Simulation summary

## SrEuP2 (space group P-62m)
PBE+U results
energy of formation: -1.08 eV/atom

## MgSnO2 (space group P4mm)
MS2 results
remark: doubtful: it includes the strain energy of another functional's geometry
energy of formation: -1.92 eV/atom

## MgGeO2 (space group C2/m)
vdW-DF-cx results
remark: doubtful: it includes the strain energy of another functional's geometry
energy of formation: -2.00 eV/atom

## Tl2Ga2SeTe3 (space group Fmm2)
GGA-PBEsol results
energy of formation: -0.37 eV/atom

## Pb2SnTiO6 (space group P4mm)
r²SCAN results
remark: doubtful: it includes the strain energy of another functional's geometry
energy of formation: -2.14 eV/atom

## HfZrO4 (HZO) (space group Pban)
SevenNet-0 (machine-learned potential) results
energy of formation: -3.44 eV/atom

## HgMgSeTe (space group R3m)
MACE-MPA-0 (machine-learned potential) results
energy of formation: -0.49 eV/atom

## Lu2Sc2InGa2N7 (space group Imm2)
GGA-PBEsol results
energy of formation: -1.09 eV/atom

## InHg3O2 (space group Pmma)
MACE-MPA-0 (machine-learned potential) results
energy of formation: -0.34 eV/atom

## Mg4GeSiO8 (space group P3m1)
r²SCAN results
energy of formation: -2.80 eV/atom

## Ge3Sn3N8 (space group P-6)
MACE-MPA-0 (machine-learned potential) results
energy of formation: 0.09 eV/atom

## Al6AsSb5 (space group Cm)
GGA-PBEsol results
energy of formation: -0.15 eV/atom

## Ti2NiAl3 (space group Pmm2)
MACE-MPA-0 (machine-learned potential) results
energy of formation: -0.42 eV/atom

## Cu2Te (copper(I) telluride) (space group Fm-3m)
PET-OMAD-S (machine-learned potential) results
energy of formation: 0.16 eV/atom
expt.: Cu2Te (phase not stated): formation enthalpy = -10 kcal/mol (298 K)

## Pb2HfRuO6 (space group Fm-3m)
GGA-PBEsol results
energy of formation: -1.77 eV/atom

## Ba2ZrTiO6 (space group Pmm2)
SevenNet-l3i5+D3(BJ) (machine-learned potential) results
energy of formation: -3.24 eV/atom

## YScAl2N4 (space group Pmmm)
GGA-PBEsol results
energy of formation: -1.35 eV/atom

## Mn2AgAl (space group P4/mmm), magnetic ordering: ferromagnetic
GGA-PBEsol results
energy of formation: 0.11 eV/atom

## In2GaAlSe6 (space group Cm)
MACE-MPA-0 (machine-learned potential) results
energy of formation: -0.56 eV/atom

## K4Fe2O5 (space group P21/c)
PBE+U results
energy of formation: -1.73 eV/atom

## BaSrZr2S6 (space group P-6m2)
LDA results
remark: doubtful: it includes the strain energy of another functional's geometry
energy of formation: -1.83 eV/atom

## NbZrSnS6 (space group P3m1)
GGA-PBEsol results
remark: doubtful: it includes the strain energy of another functional's geometry
energy of formation: -0.82 eV/atom

## TiSnS4 (space group P3m1)
PBE+D3(BJ) results
energy of formation: -0.93 eV/atom

## WMo3Se8 (space group Pmm2)
rev-vdW-DF2 results
energy of formation: -0.65 eV/atom

## BiInGa2O6 (space group P-3m1)
r²SCAN results
remark: doubtful: it includes the strain energy of another functional's geometry
energy of formation: -1.76 eV/atom

## Hf3TiSSe7, ultrathin sheet
BLYP results
remark: doubtful: it includes the strain energy of another functional's geometry
energy of formation: -1.33 eV/atom

## MoReS4, sheet
GGA-PBEsol results
energy of formation: -0.67 eV/atom

## HfZrSi2O8 (space group I-4)
SevenNet-0 (machine-learned potential) results
energy of formation: -3.10 eV/atom

## SrTaTe3 (space group P63/mmc)
GGA-PBE results
energy of formation: -0.69 eV/atom

## AgNiAl3 (space group R3m)
MACE-MPA-0 (machine-learned potential) results
energy of formation: -0.07 eV/atom

## Cu3Co (space group Imm2)
revTPSS results
remark: doubtful: it includes the strain energy of another functional's geometry
energy of formation: 0.14 eV/atom

## Rb2PtC2 (space group P-3m1)
GGA-PBE results
energy of formation: -0.13 eV/atom